Computed values

When Co2Fe3 (space group C2/m) is calculated with r2SCAN, the shortest distance from Fe to its first shell of neighbours is 2.444 Å and the longest distance from Fe to its first shell of neighbours is 2.482 Å.